First-principles data

r2SCAN run on La2Ni5Cu5 (space group Pmmm) finished: interband ε2 (3 eV) = 12, interband ε2 (5 eV) = 6.5
r2SCAN run on Ca3Co8B6 (space group Fmmm) finished: interband ε2 (0.5 eV) = 34, interband ε2 (0.75 eV) = 31, interband ε2 (1 eV) = 32, interband ε2 (1.25 eV) = 25, interband ε2 (1.5 eV) = 22, interband ε2 (2 eV) = 17